Calculated properties

- SbCH3Cl2 (space group P21/m): r²SCAN+rVV10 crystal density 2.83 g/cc, decomposition energy (negative if stable) 63 meV per atom, cohesive energy 3.37 eV atom⁻¹
- O7SiTa2 (space group P21): PBE volume per atom 14 Å^3/atom
- Ba9FeO10 (space group P-3m1): r²SCAN+U formation energy per atom -2.7 eV atom⁻¹
- F4I2O6Pb3 (space group C2/m): r²SCAN+rVV10 formation energy per atom -1.4 eV atom⁻¹